Calculated properties

SevenNet-0 (machine-learned potential) run on SiGeO₄ (Cmmm, no. 65) finished: formation energy = -2.1 eV per atom
DFT (PBE) run on SnSi3Ge4 (P-43m) finished: formation energy = 0.1 eV per atom
PET-OMAD-S (machine-learned potential) run on Ba2Ag2CSe (P-6m2) finished: formation energy = -0.1 eV per atom
DFT-LDA run on lead(II) sulfide (Cmcm, no. 63) finished: formation energy = -0.6 eV per atom [lab value: PbS (Fm-3m): formation enthalpy = -100.4 kJ/mol (298 K)]
DFT (PBE) run on scandium tantalum phosphide (ScTaP₂) (P6₃/mmc, no. 194) (remark: doubtful: it includes the strain energy of another functional's geometry) finished: formation energy = -1.1 eV per atom
DFT-LDA run on InGe₂SbTe₅ (P3m1, no. 156) finished: formation energy = -0.1 eV per atom
revTPSS run on hafnium tungsten zirconium silicide (HfWZr₂Si₄) (Pm, no. 6) (remark: doubtful: it includes the strain energy of another functional's geometry) finished: formation energy = -0.7 eV per atom
DFT (PBEsol) run on ScGaO3 (Pnma) finished: formation energy = -2.7 eV per atom
r2SCAN meta-GGA run on CsInCl2 (Cmcm) finished: formation energy = -1.5 eV per atom
r2SCAN meta-GGA run on BaCaTi2O6 (Amm2) finished: formation energy = -3.4 eV per atom
PET-OMat-S (machine-learned potential) run on Mg₃PAs (Pmm2, no. 25) finished: formation energy = -0.6 eV per atom
DFT (PBEsol) run on hafnium platinum nickel silicide (HfPtNi₂Si₄) (Pm, no. 6) finished: formation energy = -0.6 eV per atom
DFT (PBEsol) run on LiO₃Cl (Pnma, no. 62) finished: formation energy = -0.8 eV per atom [lab value: LiO3Cl (phase not stated): formation enthalpy = -87.36 kcal/mol]
DFT (PBEsol) run on Mg3Pb3S4Se2 (Cm) finished: formation energy = -0.9 eV per atom
PW91 run on AgInSTe (C2, no. 5), ordered C2 structure (remark: doubtful: it includes the strain energy of another functional's geometry) finished: formation energy = -0.3 eV per atom
PET-OMat-S (machine-learned potential) run on RuNiTi₂ intermetallic (P4/mmm, no. 123) finished: formation energy = -0.5 eV per atom
DFT (PBE) run on RbGaTe2 (P63/mmc) (remark: doubtful: it includes the strain energy of another functional's geometry) finished: formation energy = -0.5 eV per atom
DFT (PBE) run on MnP-type iron arsenide finished: formation energy = -0.2 eV per atom [lab value: formation enthalpy = -43.51 kJ/mol (westerveldite, 298.15 K)]
SCAN run on GaSbPAs (R3m, no. 160) (remark: doubtful: it includes the strain energy of another functional's geometry) finished: formation energy = 0.0 eV per atom
SevenNet-0 (machine-learned potential) run on Sn3MoS8 (P-6m2) (remark: doubtful: it includes the strain energy of another functional's geometry) finished: formation energy = -0.3 eV per atom
revPBE run on magnesium lutetium carbide (MgLu₂C₂) (P-3m1, no. 164) finished: formation energy = 0.0 eV per atom
r2SCAN meta-GGA run on Na₄Mg₂SeS₃ (P1, no. 1) finished: formation energy = -1.3 eV per atom
DFT (PBEsol) run on Ti₃Ni₅ intermetallic (Im-3m, no. 229) finished: formation energy = -0.3 eV per atom
revTPSS run on lithium niobium bromide (LiNbBr₆) (R-3, no. 148) (remark: doubtful: it includes the strain energy of another functional's geometry) finished: formation energy = -1.1 eV per atom